[PET-OMat-S (machine-learned potential)] tetragonal Co4ZnGa3 (110) surface [P4/mmm, tetragonal], t_film = 10.0 Å: surface energy σ = 1.52 J/m2
[PET-OMat-S (machine-learned potential)] tetragonal Cu8In (100) surface [I4/mmm, tetragonal], t_film = 11.6 Å: surface energy σ = 1.51 J/m2
[r2SCAN] cubic NiSeS (001) surface [P213, cubic], t_film = 11.3 Å: surface energy σ = 0.29 J/m2
[SOGGA] orthorhombic WRuCu2Al6 (010) surface [Amm2, orthorhombic], t_film = 8.5 Å (remark: doubtful: it includes the strain energy of another functional's geometry): surface energy σ = 1.69 J/m2
[PET-OMat-S (machine-learned potential)] tetragonal YRuZn2 (100) surface [I4/mmm, tetragonal], t_film = 6.0 Å: surface energy σ = 1.34 J/m2
[r2SCAN] LaPdP [P63/mmc], (11-20) surface, 4.2 Å film: surface energy σ = 1.25 J/m2
[PBEsol] trigonal La2Pd4InAl (10-10) surface [P-3m1, trigonal], t_film = 3.9 Å: surface energy σ = 1.47 J/m2
[MACE-MPA-0 (machine-learned potential)] tetragonal YBiSe (100) surface [P4/nmm, tetragonal], t_film = 4.2 Å: surface energy σ = 0.22 J/m2
[r2SCAN] trigonal PdNi (11-20) surface [P3m1, trigonal], t_film = 4.0 Å: surface energy σ = 1.88 J/m2
[MS-PBEl] tetragonal Hf2WSi2 (100) surface [P4/mbm, tetragonal], t_film = 13.2 Å (remark: doubtful: it includes the strain energy of another functional's geometry): surface energy σ = 2.65 J/m2
[PET-OMAD-S (machine-learned potential)] RuOsTe4 [P2/m], (110) surface, 12.8 Å film: surface energy σ = 0.90 J/m2
[mBEEF] pyrite-type PdN2 (001) surface, t_film = 7.3 Å (remark: doubtful: it includes the strain energy of another functional's geometry): surface energy σ = -1.08 J/m2